gallium monophosphide in F-43m, Bi_P at the ISF on the (111) plane, defect charge 0, its bulk site taken as zero; r²SCAN (VASP) (remark: not checked against measurements); site energy (0.4 Å from the fault's middle towards the anion face, in hexagonal stacking) -0.055 eV; site energy (2.8 Å from the fault's middle towards the cation face, in hexagonal stacking) -0.044 eV; site energy (3.6 Å from the fault's middle towards the anion face, in cubic stacking) -0.009 eV; site energy (5.9 Å from the fault's middle towards the cation face, in cubic stacking) 0.000 eV; site energy (9.9 Å from the fault's middle towards the anion face, in cubic stacking) 0.000 eV
amorphous HfO2 surface at a coverage of 6.7 OH per nm², Hf atom (in C11H24HfN3; bonded to 3 N and 5 C, and to 2 O of the surface) of reacted HfCp(NMe2)3 (split into C9H17HfN2 (on O) and C2H7N (with H from the slab, with no bond to the surface)), surface concentration Γ = 0.84 nm⁻²; HSE06 ΔSCF on r²SCAN+rVV10 geometries (remark: not checked against measurements; one small patch, and a learned potential made the glass; other products may be lower; less sure for a transition metal in a compound); core-level Hf 4f7/2 binding-energy shift (relative to Hf bonded to 3 N and 5 C in gaseous HfCp(NMe2)3) -0.46 eV
hydroxylated (-111) face of monoclinic-phase ZrO2 bearing 4.5 bridging OH groups per square nanometer, C atom (in C9H17N2O3Zr; bonded to H, 2 C and Zr; C-C 1.39 to 1.41 Å, C-Zr 2.55 Å) of the adsorbed product of the step O-Zr(C5H5)(NMe2)2* + O3 → O-Zr(NMe2)2(C5H5O3)* (earlier: ZrCp(NMe2)3 binds at O-H and loses NMe2 as HNMe2), surface concentration Γ = 0.75 nm⁻²; r²SCAN on r²SCAN+rVV10 geometries (remark: the product may have lower forms); Bader charge of C (ground state) -0.20 e; Bader charge of C (with the core hole, counting its charge) -1.26 e; adsorbate's gain of Bader electrons with the core hole (which overstates the charge transfer) 0.20
surface reaction MoF6_ads → MoF5_ads + F_ads on Mo(321) with 10.8 × 10¹⁴ cm⁻² of preadsorbed H, supercell area of 1.11 nm²; RPBE//rev-vdW-DF2 (remark: an adsorbed state may be short-lived; a ligand has nearly left the adsorbed molecule; further bonds break past the saddle); activation barrier from the adsorbed reactant 0.00 eV